Computed values

Crystal & Method & Remark & Thermodynamic threshold (T = 0 K) [eV] \\
\hline
gas-phase dissociative electron attachment e⁻ + AlH(NHMe) → AlH⁻ + NHMe & CCSD(T)//ωB97X-D3(BJ) & not checked against measurements & 2.55 \\